Computed values

1. Al5P3As2 (I-4m2, #119): LDA hole mass (harmonic mean over directions) 0.299 m_e, shear modulus (Hill average) 46.66 GPa, Young's modulus (Hill average) 117.8 GPa, elastic constant C11 154.6 GPa, elastic constant C12 32.84 GPa